Computed values

## AgCaF₅ (space group P1̄)
r2SCAN results
hole eff. mass (11° from ab-plane normal): 10 m0
effective hole mass 10° away from the [11̄0] direction: 25 m0

## Ba₄FeIr₂O₁₀ (space group Cmc2₁)
r2SCAN+U results
electric field gradient Vzz at Fe: -4.24 ×10²¹ V/m²
(Vxx − Vyy)/Vzz at the Fe site: 0.01

## AlBaF₂LiMg₂O₁₀Si₃ (space group P1)
r2SCAN results
m*_DOS (electrons): 0.55 m0
conduction-band effective DOS at 300 K: 1e+19 cm^-3
ΔE to next CB: 1.05 eV
hole mass: 20 m0
valence-band density-of-states effective mass: 17 m0
valence-band effective DOS at 300 K: 1.8e+21 cm^-3

## BiCaLaO₆Sr (space group P4̄n2)
r2SCAN shifted to the HSE06 gap results
direct absorption onset at α = 1 μm⁻¹: 4.16 eV
theoretical onset energy in excess of the band gap Eg: 0.09 eV
direct absorption onset at α = 10 μm⁻¹: 4.63 eV
direct absorption coefficient at 589 nm: 0.00 per μm
ideal solar cell efficiency for a 0.5 μm thick absorber with direct absorption only: 0.0 %

## AuBaCuGe₂ (space group I4̄m2)
r2SCAN results
unscreened plasma frequency: 5.18 eV
vF,rms: 7.93 ×10⁵ m/s
resistivity–mean free path product (ρλ): 14.9 ×10⁻¹⁶ Ω m²
lowest plasma frequency ωp: 4.85 eV
largest principal value of ωp: 5.80 eV
ρλ along the most favorable axis: 13.2 ×10⁻¹⁶ Ω m²

## CrCl3 (space group C2/m)
r2SCAN+U+rVV10 shifted to the HSE06 gap results
direct absorption onset at α = 1 μm⁻¹: 3.99 eV
theoretical onset energy in excess of the band gap Eg: 0.13 eV
direct absorption onset at α = 10 μm⁻¹: 4.16 eV
direct absorption coefficient at 589 nm: 0.00 per μm
ideal solar cell efficiency for a 0.5 μm thick absorber with direct absorption only: 0.0 %

## Ba₃La₂Te₆Y (space group C2/m)
r2SCAN+rVV10 results
bulk modulus B: 46 GPa

## Tl6ReCl12 (space group R-3)
r2SCAN+rVV10 results
electric field gradient Vzz at Tl: 10.9 ×10²¹ V/m²
(Vxx − Vyy)/Vzz at the Tl site: 0.42
electric field gradient Vzz at Re: 1.61 ×10²¹ V/m²
(Vxx − Vyy)/Vzz at the Re site: 0.00
Re quadrupolar coupling constant CQ (absolute value): 75.6 MHz
highest nuclear quadrupole resonance frequency of rhenium: 22.7 MHz

## Sc4MgAu5 (space group P4/mmm)
r2SCAN results
average Bader charge of Sc: 1.66 e
average Bader charge of Mg: 1.59 e
average Bader charge of Au: -1.65 e

## Br₅HNa₂Sn (space group Cmc2₁)
r2SCAN+rVV10 results
average Bader charge of Na: 0.89 e
average Bader charge of Sn: 1.18 e
average Bader charge of H: 0.21 e
average Bader charge of Br: -0.63 e

## PPd₅Tl (space group P4/mmm)
r2SCAN results
enthalpy of formation: -0.45 eV per atom

## CrF₆FeIn (space group C2)
r2SCAN+U results
total magnetic moment per atom: 0.78 μB/atom

## AsCeLaO₂ (space group I4mm)
r2SCAN shifted to the HSE06 gap+SOC results
n∞: 4.44
ε_inf: 19.7
RI at 589 nm: 1.92
birefringence in the long-wavelength limit: 1.279
birefringence value (Δn) at λ = 589 nm: 0.032
direct absorption onset at α = 1 μm⁻¹: 0.40 eV

## CaY2Au3 (space group P4/mmm)
r2SCAN results
ε2^inter(0.5 eV): 62
ε2^inter(0.75 eV): 36
ε2^inter(1 eV): 19
ε2^inter(1.25 eV): 10
ε2^inter(1.5 eV): 7.3
ε2^inter(2 eV): 4.8

## type-I clathrate Ba₄Si₂₃
r2SCAN results
unscreened plasma frequency: 1.71 eV
vF,rms: 2.02 ×10⁵ m/s
resistivity–mean free path product (ρλ): 37.6 ×10⁻¹⁶ Ω m²

## HfIn₃Ir₂Ti₂ (space group Amm2)
r2SCAN results
optical reflectivity R at 450 nm: 54 %
optical reflectivity R at 550 nm: 54 %
optical reflectivity R at 633 nm: 59 %
optical reflectivity R at 650 nm: 60 %

## AuKTe₃Th (space group Cmcm)
r2SCAN+rVV10 results
Th quadrupolar coupling constant CQ (absolute value): 677 MHz
highest nuclear quadrupole resonance frequency of thorium: 199 MHz

## BiNi₂Te₃ (space group C2/m)
HSE06 results
theoretical E_gap with SO coupling: 0.00 eV

## ScIr4B4 (space group P42/nmc)
r2SCAN results
density of states at the Fermi level with spin-orbit coupling: 0.42 per eV per atom
E_coh (SOC): 6.51 eV per atom

## Co₂In₅La₄ (space group P2/m)
r2SCAN results
La 5d PDOS at EF (states/eV/La atom): 0.67
La 4f PDOS at EF (states/eV/La atom): 0.094
Co 3d PDOS at EF (states/eV/Co atom): 0.50
In 5s PDOS at EF (states/eV/In atom): 0.040
In 5p PDOS at EF (states/eV/In atom): 0.48

## As₂AuCa₂Pd (space group P6̄m2)
r2SCAN results
density of states at the Fermi level with spin-orbit coupling: 0.22 per eV per atom

## SrMg2In (space group Cmcm)
r2SCAN results
wavelength at the reflectance minimum: 440 nm
reflectivity at the dip wavelength: 55 %

## Co₆Ni₈Pt (space group R3̄)
r2SCAN results
Co atomic magnetic moment μ(Co): 2.02 μB
Pt atomic magnetic moment μ(Pt): 0.37 μB

## Ag₄BeCl₆ (space group Cc)
r2SCAN+rVV10 results
enthalpy of formation: -0.93 eV per atom